Computed values

We ran SCAN+rVV10 on Ni₂VSi (P2₁/m, #11) (at 20 GPa) and found that its calculated bandgap is 0.00 eV.